Calculated properties

Calculations on CrGaO4 (#63) with r2SCAN+U yield a density of 4.62 g/cm³ and an energy above competing phases of 122 meV/atom.